Simulation summary

* silicon carbide (SiC) in I-4m2, neutral missing C atom (v_C), under +1% of biaxial strain in the (001) plane, 32-atom cell, Si-rich: SevenNet-l3i5+D3(BJ) (machine-learned potential) E_f 2.15 eV
* ordered Si0.5Ge0.5 in Cm, neutral interstitial Si (Si_i), 36-atom cell, Si-rich: DFT-r2SCAN (remark: doubtful: it includes the strain energy of another functional's geometry) E_f 4.01 eV
* ordered W0.5Mo0.5Si2 in Cmme, neutral missing W atom (v_W), 36-atom cell, from the pure elements: DFT-r2SCAN (remark: doubtful: it includes the strain energy of another functional's geometry) E_f 3.56 eV
* ordered Ta0.75Nb0.25S2 in Pmm2, neutral missing Ta atom (v_Ta) (site 1 of 3), 24-atom cell, from the pure elements: optB88-vdW (remark: doubtful: it includes the strain energy of another functional's geometry) E_f 5.25 eV
* GeSb2Se2Te2 in R3m, neutral Se-on-Sb antisite defect (Se_Sb) (next to 3 Sb and 3 Se), 28-atom cell, from the pure elements: rev-vdW-DF2 E_f 0.16 eV
* hafnium silicate (HfSiO4) in I41/amd, neutral missing Hf atom (v_Hf), 36-atom cell, from the pure elements: DFT-PBE (remark: doubtful) E_f 17.65 eV
* Ga2AlPSb2 in P3m1, neutral Al vacancy, 24-atom cell, from the pure elements: PBEsol+D3 (remark: doubtful: it includes the strain energy of another functional's geometry) E_f 2.18 eV
* PaCl5 in C2/c, neutral Cl vacancy (site 1 of 3), 36-atom cell, Pa-rich: rVV10 E_f 0.06 eV
* TaSiC2 in R3m, neutral missing C atom (v_C) (next to 3 Si and 1 Ta), 28-atom cell, from the pure elements: DFT-r2SCAN E_f 1.83 eV
* IrCoCu2Al4 intermetallic in Cmm2, neutral missing Al atom (v_Al) (site 3 of 3), 32-atom cell, from the pure elements: DFT-r2SCAN E_f 2.94 eV
* ordered Ga0.5Al0.5As in P3m1, neutral missing As atom (v_As) (next to 1 Al and 3 Ga), under +2.4% of biaxial strain in the (0001) plane, 32-atom cell, from the pure elements: DFT-PBE E_f 3.06 eV
* Mn3Fe5 in Im-3m, neutral Fe vacancy (next to 8 Fe), 32-atom cell, Fe-rich: DFT-PBEsol E_f 2.68 eV